Simulation summary

- La3Rh4Ge4 in Immm, r2SCAN structure, axes a < b < c: GGA-PBEsol product ρλ of resistivity and mean free path (constant mean free path, along a) 16.5 ×10⁻¹⁶ Ω m², product ρλ of resistivity and mean free path (constant mean free path, along b) 20.2 ×10⁻¹⁶ Ω m², product ρλ of resistivity and mean free path (constant mean free path, along c) 42.8 ×10⁻¹⁶ Ω m², product ρλ of resistivity and mean free path (constant mean free path, from the conductivity's mean over directions) 22.5 ×10⁻¹⁶ Ω m²